{"formula": "gaseous RhBr(CO)", "case": "name: bromo(carbonyl)rhodium", "xc": "CCSD(T)//ωB97X-D3(BJ)", "remark": "not checked against measurements", "IP_vert [eV]": 9.24, "adiabatic IP [eV]": 8.94, "VEA [eV]": 2.80, "EA (adiabatic) [eV]": 3.01, "vertical electron detachment energy of the anion [eV]": 3.13}
{"formula": "gaseous Ir(CO)3", "case": "name: tricarbonyliridium", "xc": "PBE0-D3(BJ)//ωB97X-D3(BJ)", "remark": "not checked against measurements", "IP_vert [eV]": 8.08, "adiabatic IP [eV]": 7.77, "VEA [eV]": 1.90, "EA (adiabatic) [eV]": 2.59, "vertical electron detachment energy of the anion [eV]": 3.34}
{"formula": "gaseous NbCl5(PH3)", "case": "name: pentachloro(phosphine)niobium", "xc": "PBE0-D3(BJ)//ωB97X-D3(BJ)", "remark": "not checked against measurements", "IP_vert [eV]": 10.12, "VEA [eV]": 2.58, "EA (adiabatic) [eV]": 2.96, "vertical electron detachment energy of the anion [eV]": 3.22}
{"formula": "gaseous RuF(CO)", "case": "name: carbonylfluororuthenium", "xc": "PBE0-D3(BJ)//ωB97X-D3(BJ)", "remark": "not checked against measurements; an electronic state is unsure; not a one-electron transition, so may not be a spectrum's first strong band", "IP_vert [eV]": 9.60}
{"formula": "gaseous Y(OMe)2", "case": "name: dimethoxoyttrium", "xc": "PBE0-D3(BJ)//ωB97X-D3(BJ)", "remark": "not checked against measurements", "IP_vert [eV]": 5.56, "adiabatic IP [eV]": 5.47, "VEA [eV]": 0.64, "EA (adiabatic) [eV]": 0.70, "vertical electron detachment energy of the anion [eV]": 0.72}
{"formula": "gaseous ScCl2(OiPr)", "case": "name: dichloro(isopropoxo)scandium", "xc": "B2GP-PLYP-D3(BJ)//ωB97X-D3(BJ)", "remark": "not checked against measurements", "IP_vert [eV]": 10.68, "adiabatic IP [eV]": 9.81, "VEA [eV]": 0.89, "EA (adiabatic) [eV]": 1.12, "vertical electron detachment energy of the anion [eV]": 1.36}
{"formula": "gaseous Ti(NH2)(NMe2)", "case": "name: amido(dimethylamido)titanium", "xc": "ωB97M-V//ωB97X-D3(BJ)", "remark": "not checked against measurements; a structure keeps a stray imaginary mode", "IP_vert [eV]": 6.07, "adiabatic IP [eV]": 5.99, "EA (adiabatic) [eV]": 0.40}
{"formula": "gaseous Ga(SiH3)3", "case": "name: tris(silyl)gallium", "xc": "r2SCAN-D4//ωB97X-D3(BJ)", "remark": "not checked against measurements", "IP_vert [eV]": 8.82, "adiabatic IP [eV]": 8.09, "VEA [eV]": 1.31, "EA (adiabatic) [eV]": 1.60, "vertical electron detachment energy of the anion [eV]": 2.10}
{"formula": "gaseous MoBr(CO)4", "case": "name: bromotetracarbonylmolybdenum", "xc": "ωB97M-V//ωB97X-D3(BJ)", "remark": "not checked against measurements", "IP_vert [eV]": 8.32, "VEA [eV]": 2.98, "EA (adiabatic) [eV]": 3.30, "vertical electron detachment energy of the anion [eV]": 3.71}
{"formula": "gaseous SBr2", "case": "name: sulfur dibromide", "xc": "PBE0-D3(BJ)//ωB97X-D3(BJ)", "remark": "not checked against measurements", "IP_vert [eV]": 9.09, "VEA [eV]": 0.98, "EA (adiabatic) [eV]": 2.29, "vertical electron detachment energy of the anion [eV]": 3.55}
{"formula": "gaseous Mg(OH)(OtBu)", "case": "name: (tert-butoxo)(hydroxo)magnesium", "xc": "r2SCAN-D4//ωB97X-D3(BJ)", "remark": "not checked against measurements", "IP_vert [eV]": 8.74, "adiabatic IP [eV]": 8.48, "EA (adiabatic) [eV]": 0.55, "vertical electron detachment energy of the anion [eV]": 1.31}
{"formula": "gaseous WF4(NH2)", "case": "name: amidotetrafluorotungsten", "xc": "B2GP-PLYP-D3(BJ)//ωB97X-D3(BJ)", "remark": "not checked against measurements", "IP_vert [eV]": 8.80, "adiabatic IP [eV]": 8.43, "VEA [eV]": 0.88, "EA (adiabatic) [eV]": 1.45, "vertical electron detachment energy of the anion [eV]": 2.12}